First-principles data

Compound, Symmetry, System, Theory, V/N [Å^3/atom]
SrGa2PbO6, R-3, at 3 GPa, PET-OMat-S (machine-learned potential), 14.6
Ga3P2N, Cc, -2.4% uniaxial strain along [010], SevenNet-l3i5 (machine-learned potential), 17.1